First-principles data

Within BLYP+D3(BJ), Sr₂Si (space group Fm3̄m, #225) (on the lattice of Ca2Si) is found to have a calculated band gap of 0.25 eV. Within vdW-DF-cx, CdAuSb (space group P4/nmm, #129) (at 1 GPa) is found to have a calculated band gap of 0.00 eV. InGa2N3 (space group I-4m2) (+2% biaxial strain in the (001) plane) was studied in HSE06@PBE, where its calculated band gap equals 1.75 eV. Within LDA, Y₂GaIn₂As (space group Amm2, #38) (at 1.5 GPa) is found to have a calculated band gap of 0.00 eV.